CaMoO₂S (space group P4/mmm, No. 123) by r2SCAN meta-GGA → near-Fermi-level density of states (DOS, window half-width ≈ 0.2 eV) 0.430 states/eV per atom
ordered Ti₀.₅Zr₀.₅S₂ (space group P3m1, No. 156), +1.5% uniaxial deformation along [11-20] by DFT-LDA (remark: without LO-TO splitting) → top zone-centre optical mode 368 cm⁻¹
δ-GaSe by PBE+D3 (remark: doubtful: it includes the strain energy of another functional's geometry) → E_form -0.6 eV atom⁻¹; vs expt.: GaSe (phase not stated): formation enthalpy = -145 kJ/mol (single crystal, 298.15 K, combustion and synthesis calorimetry)
Ru-Ag compound Ru₇Ag₃ (space group P-6m2, No. 187) by DFT-LDA → theoretical band gap 0.0 eV
β-SrSi₂, ε_biax = +3% in the (110) plane by DFT (PBE) → near-Fermi-level density of states (DOS, window half-width ≈ 0.2 eV) 0.332 states/eV per atom, E_strain 16.03 meV atom⁻¹, ⟨σ_∥⟩ (tension positive) 3.554 GPa
indium gallium aluminum phosphide In₂GaAlP₄ (space group R3m, No. 160) by GFN1-xTB (tight binding) → cell volume per atom 24 Å3/atom
FeMn₂CGa (space group P4/mmm, No. 123) by DFT (PBE) → theoretical density 7.508 g cm⁻³, mean nearest-neighbour distance 2.051 Å, a-axis lattice constant 3.813 Å, unit-cell parameter c 3.764 Å, avg. NN distance at the Ga site (12 neighbors) 2.685 Å
Sc2GaN3 (space group Immm) by DFT (PBE) → minimum optical phonon frequency ω_min at the Γ point (imaginary modes negative) 74.52 cm⁻¹, mean high-frequency relative permittivity 9.854, direction-averaged n(0) 3.139
ordered MoS₁.₅Se₀.₅ (space group P3m1, No. 156), -1.5% uniaxial deformation along [1-100] by GFN1-xTB (tight binding) (remark: doubtful: it relaxed to a cell whose proportions differ from the given one's by over 8%) → cell volume per atom 18 Å3/atom
Mn₃SSe₂ (space group C2/m, No. 12), ε_biax = +4.5% in the (010) plane by LAK → net spin moment 0.0 μ_B/atom
vanadium hafnium tantalum sulfide VHfTaS₆ (space group P3m1, No. 156), +1% uniaxial deformation along [1-100] by PBE+D3(BJ) → unit-cell parameter c 16.92 Å, theoretical density 5.880 g cm⁻³, mean nearest-neighbour distance 2.453 Å, smallest first-neighbour distance of vanadium 2.385 Å, longest V bond length in the first coordination shell 2.399 Å, average transverse strain -0.178 %
Pb₄Sn₂Sb₂O₁₃ (space group Imm2, No. 44) by HSE06 hybrid DFT → theoretical band gap 2.4 eV